Computed values

When LuFe$_{2}$B$_{2}$ (space group #139) is calculated with r²SCAN, the mean Bader basin volume (Lu) is 12.1 Å³, the mean Bader basin volume (Fe) is 10.9 Å³ and the mean Bader basin volume (B) is 10.5 Å³.
We ran r2SCAN+rVV10 on BaB$_{2}$S$_{4}$ (space group #148) and found that its mean Bader basin volume (Ba) is 28.1 Å³, its mean Bader basin volume (B) is 4.5 Å³ and its mean Bader basin volume (S) is 32.2 Å³.